Computed values

When C diffusion along the Σ3 (110) twist grain boundary in bcc Mo is calculated with RPBE (remark: the same calculation in r2SCAN missed its lab check), the energy barrier for interstitial carbon migration parallel to [11̄2] is 1.79 eV and the energy barrier for interstitial carbon migration parallel to [11̄1̄] is 1.94 eV.